Calculated properties

Crystal & Symmetry & Theory & Remark & Energy of mixing from AlSc2InN4 and AlSc2GaN4 in the P2/m structure [meV/atom] \\
\hline
triclinic Al$_3$Sc$_6$In$_2$GaN$_{12}$ & P$\bar{1}$ & r²SCAN+rVV10 & doubtful: it includes the strain energy of another functional's geometry & 6.935 \\